Simulation summary

DFT-PBEsol gives tetragonal titanium sulfide Ti$_5$S$_4$ (I4/m) a formation energy of -1.42 eV atom⁻¹.
SG4 gives PbN3Cl (P21/m) (remark: doubtful: it includes the strain energy of another functional's geometry) a formation energy of -0.06 eV atom⁻¹.
revTPSS gives K4AuBr2Cl (P2/m) a formation energy of -1.41 eV atom⁻¹.
MS-B86bl predicts that cubic cobalt rhodium silicide Co$_3$RhSi$_8$ (Pm$\bar{3}$m) has a formation energy of -0.42 eV atom⁻¹.